Computed values

crystal  symmetry  system  functional  remark  result
beta-arsenic tritelluride  -  -  optB86b-vdW  -  magnetic moment 0.00 μB per atom
Pb₄Bi₂Se₇  R3̄m, No. 166  -  hybrid DFT (HSE06)  -  calculated electronic band gap 0.89 eV
NaZn₄As₃  R3̄m, No. 166  (101̄4) facet  the study of adsorption in HSE06 (starting from r2SCAN's structures)  -  energy of adsorption of CO from the Heyd–Scuseria–Ernzerhof (HSE06) functional -0.15 eV
Lu₁₇MnAl₆O₃₆  P1, No. 1  (011̄) facet  DFT (r2SCAN)  -  surface energy σ 1.69 J/m2
Cs₂Ga₂As₂O  C2/m, No. 12  -  r2SCAN+rVV10  -  incompressibility 35 GPa
BaMg2Ge2  I4/mmm  -  r2SCAN+rVV10  -  G 41 GPa; E 97 GPa
CaAlO(BO₃)  Ccc2, No. 37  -  DFT (r2SCAN)  no self-trapped carrier was found  electron self-trapping energy 0.00 eV
Fe3CrV4O16  P2/m  -  r2SCAN+U  with most of the surface rearranged  area-averaged γ of the equilibrium crystal shape (ECS) 0.71 J/m2; percentage area of the main crystallographic form in the equilibrium habit 37 %; Wulff shape flatness 1.13; elongation of the equilibrium crystal shape 1.49; Wulff shape sphericity Ψ 0.87; formation energy at a particle size of 5 nm -2.070 eV atom⁻¹
CdIn4Sb4Se  R3m  interstitial Cl  a hydrogen-like model (on r2SCAN+rVV10's band mass)  a hydrogen-like estimate  E_A − E_V 0.03 eV; depth ΔE of the deepest defect level from the closer of E_c and E_v 0.03 eV
Sc₂Ni₁₂P₇  P6̄, No. 174  (112̄0) facet, spin polarization neglected  DFT (r2SCAN)  -  surface energy σ 1.62 J/m2
Ba₆ZrO₈  Fm3̄m, No. 225  -  G0W0 with the Bethe-Salpeter equation (from r2SCAN)  -  calculated E_g^opt (G0W0+BSE) 3.98 eV; lowest G₀W₀-BSE excitation energy at Q = 0 3.98 eV; calculated electron–hole binding energy counted in the optical gap E_opt 0.44 eV
lithium zirconium nitride  P3̄m1, No. 164  (0001) facet  DFT (r2SCAN)  -  VBM depth below vacuum 2.42 eV